formula, case, theory, remark, Bader charge of Si (ground state) [e], "Bader charge of Si (with the core hole, counting its charge) [e]"
"Si(100)-2×1 surface saturated with H–Si–Si–OH dimers, all oriented the same way within a row", "surface Si atom (bonded to O and 2 Si, and to Cl of the adsorbate; 1.5 Å below the adsorbate-free surface's top heavy atom) beside reacted GeCl4 (split into Cl3Ge (on Si) and Cl (on Si)), adsorbed at an areal density of 0.85/nm²", r2SCAN on r2SCAN+rVV10 geometries, "the surface is metastable, as it has a lower form; includes a rearrangement of the slab; other products may be lower", 1.44, 0.57